{"compound": "CoNiPd2 (11-20) surface", "space_group": "No. 160", "system": "film 5.3 angstroms in thickness", "method": "r2SCAN", "surface energy per unit area [J/m²]": 1.79}
{"compound": "Hg2SnSiAs4", "space_group": "I-4", "system": "(100) surface, 6.0 Å film", "method": "HISS", "remark": "doubtful: it includes the strain energy of another functional's geometry", "surface energy per unit area [J/m²]": 0.53}